DFT results

r2SCAN meta-GGA run on YScC₃N₆ [P2₁/m, monoclinic], superlattice with a 2 + 2 repeat finished: energy of formation = -0.93 eV per atom
HSE06 hybrid DFT run on CaMg₂Sb₂ [I4/mmm, tetragonal] finished: energy of formation = -0.64 eV per atom
MS2 run on Zr₂CuP₂ [P6₃/mmc, hexagonal] (remark: doubtful: it includes the strain energy of another functional's geometry) finished: energy of formation = -1.08 eV per atom
RPA@r2SCAN run on Cu₃In [I4/mmm, tetragonal] finished: energy of formation = -0.03 eV per atom
vdW-DF-cx run on BaMg2CuIn [I4mm] (remark: doubtful: it includes the strain energy of another functional's geometry) finished: energy of formation = -0.17 eV per atom
DFT-LDA run on PbZnSeTe, sheet, two layers, parallel, Se over Zn finished: theoretical smallest direct gap = 1.011 eV
DFT (PBEsol) run on VSiO₂ [R3̄m, rhombohedral] finished: volume = 9.5 Å³ per atom
r2SCAN+D3(BJ) run on 3R-NbS₂ [R3m, rhombohedral] finished: density = 4.474 g/cm³, mean distance to the nearest neighbour = 2.472 Å, lattice constant a = 3.332 Å, lattice constant c = 18.18 Å, mean distance from Nb to its 6 nearest neighbours = 2.472 Å [expt.: density = 4.4 g/cm³ (rhombohedral, 298 K), a = 3.33, c = 17.81 Å (rhombohedral)]
HISS+SOC run on Ti₃GeN [Cmcm, orthorhombic] finished: density of states within about 0.4 eV of the Fermi level = 0.385 states/eV per atom
mBEEF run on LaAlY₂Ag₄ [P4/mmm, tetragonal], superlattice with a 1 + 1 repeat (remark: doubtful: it includes the strain energy of another functional's geometry) finished: energy of formation = -0.29 eV per atom
DFT (PBEsol) run on Rh₆IrPt [P4/nmm, tetragonal], superlattice with a 2 + 2 repeat finished: theoretical band gap = 0.00 eV
r2SCAN meta-GGA run on Co₂PtCu₃ [Amm2, orthorhombic] finished: density of states within about 0.4 eV of the Fermi level = 0.673 states/eV per atom, spin polarisation near the Fermi level = -55.89 %, largest spin moment on one atom = 1.990 μB